Computed values

At the r2SCAN ΔSCF level, a defect pair of a boron atom occupying a silicon lattice site and a magnesium atom occupying a silicon lattice site (B_{Si}–Mg_{Si}) in α-quartz silicon dioxide (charge -1, atom: Mg with 4 O at 1.83 to 2.03 Å, part of the defect) (remark: such values missed their lab check, which had only other elements; the frozen core may make Mg's shifts 10 to 20% too large) shows a core-level Mg 2p binding-energy shift (relative to Mg on Si's site at charge -2) of 2.73 eV, an initial-state part of the Mg 2p shift (relative to Mg on Si's site at charge -2) of 2.61 eV and a final-state (screening) part of the Mg 2p shift (relative to Mg on Si's site at charge -2) of 0.12 eV.